Calculated properties

LDA run on VMoN2 [P-6m2], (11-20)-oriented surface, 4.2 Å thick film (remark: doubtful: it includes the strain energy of another functional's geometry) finished: surface energy = 2.9 J/m2
r²SCAN run on AgCd2AlTe4 [Pmm2] finished: density of states within about 0.4 eV of the Fermi level = 0.021 states/eV per atom